First-principles data

- SiSn (No. 45): DFT-r2SCAN density of states within about 0.2 eV of the Fermi level 0.154 states/eV per atom
- Ca2ZnGe3H2 (Pm), +1.6% biaxial strain in the (100) plane, other dimensions held: DFT-PBEsol density of states within about 0.2 eV of the Fermi level 0.046 states/eV per atom, energy relative to the unstrained cell 4.487 meV/atom, mean in-plane stress, positive in tension 2.458 GPa
- Nb2W2Mo (No. 139), +4.5% equibiaxial strain in (001), other strain components zero: DFT (LDA) density of states within about 0.2 eV of the Fermi level 0.598 states/eV per atom, energy relative to the unstrained cell 112.9 meV/atom, mean in-plane stress, positive in tension 23.00 GPa
- NbTa2O6 (P-3m1), -1.2% biaxial strain in the (0001) plane: revPBE density of states within about 0.2 eV of the Fermi level 0.706 states/eV per atom